DFT results

Compound & Symmetry & System & Theory & Result \\
\hline
PbZrO3 & Pm-3m & on the lattice of PbTiO3 & LAK & computed band-gap energy 3.17 eV \\
tetragonal Ti$_2$Na$_2$Sb$_2$O & I4/mmm, no. 139 & +3.6% isotropic strain within the (110) plane & MACE-MPA-0 (machine-learned potential) & energy relative to the unstrained structure 16.95 meV atom⁻¹; average in-plane stress (σ$_{xx}$ + σ$_{yy}$)/2 (tensile > 0) 3.273 GPa \\
CdZnSe2 & R-3m & - & PBE & volume 21.5 A^3/atom \\
trigonal SiGe & P3m1, no. 156 & - & PBE & computed minimum direct band gap 0.574 eV \\